rutile GeO2, hafnium dopant on a germanium site, neutral defects, 1 × 10²⁰ cm⁻³, directionally averaged by HSE06 (partly with r2SCAN force constants) + T-matrix and Boltzmann transport (remark: the same calculation in r2SCAN missed its lab check) -> reduction in lattice thermal conductivity at 300 K 29 %, excess thermal resistivity at 300 K 7.6 m K/kW
gas-phase dissociation ScCl3(NHMe2)⁺ (in loosely held pieces) → ScCl2(NHMe2)⁺ + Cl by ωB97M-V//ωB97X-D3(BJ) (remark: not checked against measurements) -> ΔE of dissociation at 0 K 1.83 eV
the reaction Si2H6* → 2 SiH3* on Si-terminated tetragonal MoSi2(112) precovered with 7.3 O per nm², 1.24 nm² cell by harmonic transition-state theory on optB88-vdW//rev-vdW-DF2 (remark: the same calculation in rev-vdW-DF2 missed its lab check on clean surfaces' barriers; the layer has a lower arrangement that the search missed; the surface itself rearranges; counts from the reactant's rearranged layer; may include a further rebuilding of the surface; any barrier to entering the layer is left out; DFT didn't follow the whole path) -> log10 of the probability of reaction per impinging gas molecule at 300 °C, provided the layer does not block it -3.5
bare Cu(111), reaction Ru(tmm)(CO)3 → Ru(tmm)(CO)2* + CO* (Ru(tmm)(CO)3 = tricarbonyl(trimethylenemethane)ruthenium) at a full inhibitor layer of iodoethane (bound by EtI → C2H5* + I*; 2.7 per nm²), less one molecule per cell,, 1.48 nm² cell, gas at 10 Pa by transition-state theory on r2SCAN+rVV10 (remark: not checked against measurements; the inhibitors move aside, over an unknown barrier; with estimated vibrations) -> Arrhenius activation energy of the reaction from the adsorbed state at 250 °C 0.09 eV, log10 of the forward prefactor in s⁻¹ at 250 °C, with the adsorbed state as the initial state 13.0, log10 k_fwd (k_fwd in s⁻¹, adsorbed reactant) at 250 °C 12.1, log10(k_rev/s⁻¹) at 250 °C 8.2, log10 of the forward turnover frequency in s⁻¹ at 250 °C, neglecting the reverse reaction 4.1
clean (0001) surface of cobalt, C atom (bonded to 3 H and N; one of 4 alike) of intact adsorbed SiMe2(NMe2)2, surface concentration Γ = 1.19 nm⁻² by RPBE ΔSCF on r2SCAN+rVV10 geometries (remark: not checked against measurements; the hole is probably overscreened in this small cell) -> C 1s XPS chemical shift vs. C bonded to 3 H and N in BDMADMS vapor with the adsorbate-free surface's work function added -0.42 eV
amorphous InGaZnO4 (cooled at 3 K/ps), Zn atom (bonded to 4 O; 3.32 Å from the defect) at interstitial H (charge -1; as H on metal; nearest metals Zn at 1.6 Å, Zn at 1.7 Å, Ga at 2.7 Å, In at 2.9 Å and In at 3.3 Å) by DFT (r2SCAN) (remark: such values missed their lab check; a learned potential made the glass; usually not the lowest form at this charge) -> ⁶⁷Zn NQCC (C_Q) -30.9 MHz, ηQ 0.84
Ge(001)-(2×1):H surface, apart from the reacting sites, reaction SiH2Cl* + H* → SiH2* + HCl(g) (elimination from an adsorbed fragment; the group's Cl leaves with the other site's H) at neighbouring atoms of two dimers in one row (Ge-SiH2Cl and Ge-H), lateral cell area of 2.56 nm² by HSE06-D3(BJ)//r2SCAN+rVV10 (remark: not checked against measurements; the path's product lies well above the lowest) -> reaction energy with products at infinite separation 2.91 eV, ΔE_rxn (adsorbed products, before desorption) 2.49 eV, ΔE_des of the gaseous product 0.43 eV
fluorinated monoclinic ZrO2(-111), with 18.0 F per nm², ligand transfer F* + BCl3 → Cl* + BFCl2, which hands Cl to a top Zr atom (originally bonded to 5 F and 3 O), 1.33 nm² cell by HSE06-D3(BJ)//r2SCAN+rVV10 (remark: r2SCAN+rVV10 missed its lab check on barriers; a higher saddle may lie on the way; the starting site has a lower form; the surface is metastable, as it has a lower form) -> energy barrier from the adsorbed state 0.52 eV, transition-state energy vs. reactants at infinite separation 0.00 eV, Ea,rev (from an intermediate) 0.18 eV
strontium-doped ZrO2 in the polar Pca2_1 phase, Sr on 3.12% of cation sites with compensating V_O on 1.56% of O sites, (001)-oriented film, ε = -3% (biaxial), one Zr31SrO63 special quasirandom structure, monodomain, x1 along the long cell axis, x3 along P referenced to fluorite by r2SCAN+rVV10 (remark: not checked against measurements) -> elastic stiffness coefficient c44 (Voigt notation) 90 GPa, elastic stiffness coefficient c55 (Voigt notation) 96 GPa, elastic stiffness coefficient c66 (Voigt notation) 137 GPa
twin boundary on the (321) plane of β-Sn by DFT (r2SCAN) (remark: not checked against measurements; r2SCAN puts another bulk phase lower; the boundary is a wide layer) -> work of separation W_sep to relaxed, clean crystal surfaces 0.76 J/m²
gaseous ZrOI⁻, singlet, anion of: iodooxozirconium by ωB97X-D3(BJ) -> harm. freq. (mode 1/3, ascending) 124 cm-1, harm. freq. (mode 2/3, ascending) 204 cm-1, harm. freq. (mode 3/3, ascending) 936 cm-1
gas-phase dissociative electron attachment e⁻ + GeHEt → GeEt + H⁻ by PBE0-D3(BJ)//ωB97X-D3(BJ) (remark: not checked against measurements) -> thermodynamic threshold energy at 0 K 2.21 eV